Simulation summary

With DFT-r2SCAN, we obtain for a Zn atom (bonded to 4 O; 2.50 Å from the defect) at interstitial H (charge +1; as a hydroxyl; nearest metals Zn at 2.5 Å, Ga at 2.5 Å, Zn at 2.5 Å, Ga at 2.7 Å and Zn at 3.0 Å) in low-density non-crystalline InGaZnO<sub>4</sub> (mass density 5.53 g/cm³) (remark: not checked against measurements; a learned potential made the glass; without the cell's charged background, about 0.2 eV higher per unit of positive charge; with the core hole its sign may differ) an initial-state Zn 1s binding-energy shift (relative to its element's mean in the defect-free film) of 0.88 eV and an initial-state Zn 1s binding-energy shift (relative to the same atom without the defect) of 0.58 eV.